Simulation summary

r2SCAN predicts that Sn4As3 in R-3m has a magnetic moment per atom of 0.00 Bohr magnetons per atom.
r2SCAN+rVV10 gives HfTiO4 in P21212 a ρ of 7.20 g/cc, an E<sub>hull</sub> (compound itself excluded from the hull) of 45 meV atom⁻¹ and a cohesive energy E<sub>c</sub> of 7.41 eV per atom. Experimentally, HfTiO4 (Pbcn) has a density of 7.21 g/cm³.
r2SCAN predicts that Ti<sub>15</sub>MnSi<sub>16</sub> in Cm, no. 8 has a K<sub>0</sub> of 149 GPa.
r2SCAN+U, scaled to measurement gives Mg3NF3 in Pm-3m a r²SCAN+U emission energy E<sub>em</sub> of Mn²⁺ of 1.86 eV.
an optimally tuned hybrid with spin-orbit coupling gives CdAsP in I212121 a calculated energy gap of 1.19 eV.
r2SCAN+rVV10 gives Pb23Sn8VTe32 in Cm a shear modulus μ of 24 GPa and an elastic modulus of 60 GPa.
r2SCAN predicts that HfW<sub>2</sub>O<sub>8</sub> (hafnium tungstate) in C2/c, no. 15 has a calculated energy gap of 3.94 eV.
r2SCAN+rVV10 predicts that La<sub>3</sub>AgSnSe<sub>7</sub> in P6<sub>3</sub>, no. 173 has a magnetic moment per atom of 0.00 Bohr magnetons per atom.
r2SCAN+rVV10 gives NaAgBi in P-6m2 (remark: with spin-orbit coupling) an E<sub>hull</sub> (compound itself excluded from the hull) of 76 meV atom⁻¹.
r2SCAN gives a (110) slab of HfNbC<sub>2</sub> in P4/mmm, no. 123 a γ<sub>surf</sub> of 1.58 J/m2.
r2SCAN gives a (0001) slab of La<sub>5</sub>Si<sub>3</sub> in P6<sub>3</sub>/mcm, no. 193 a γ<sub>surf</sub> of 0.79 J/m2.
HSE06 with spin-orbit coupling where it matters, at 300 K predicts that ordered Hg<sub>0.25</sub>Zn<sub>0.75</sub>Se in P-43m, no. 215 has a HSE06 hole DOS mass of 1.10 m₀.
r2SCAN+rVV10 predicts that Sb<sub>2</sub>SeS<sub>2</sub> in Pnma, no. 62 has a ρ of 4.57 g/cc, an E<sub>hull</sub> (compound itself excluded from the hull) of 89 meV atom⁻¹ and a cohesive energy E<sub>c</sub> of 3.11 eV per atom.
r2SCAN gives Ba3PtZn2 in Pnma a ρ of 5.83 g/cc, an E<sub>hull</sub> (compound itself excluded from the hull) of 46 meV atom⁻¹, a cohesive energy E<sub>c</sub> of 2.89 eV per atom and a DOS at the Fermi level of 0.83 per eV per atom.
r2SCAN+rVV10 gives Li<sub>2</sub>CdSiTe<sub>4</sub> in I-42m, no. 121 a shear modulus μ of 12 GPa and an elastic modulus of 32 GPa.
r2SCAN gives CaCu<sub>2</sub>Si in P2<sub>1</sub>/c, no. 14 a shear modulus μ of 42 GPa and an elastic modulus of 108 GPa.